wolframite-type MnMoO4 (space group P2/c) by r2SCANh → largest atom-resolved magnetic moment 4.09 Bohr magnetons, μ_0M 0.00 T, energy change from FM to the most stable non-FM ordering -20 meV per magnetic atom
BaCu2O2 (space group I41/amd) by r2SCAN+rVV10 → heat of formation -1.52 eV atom⁻¹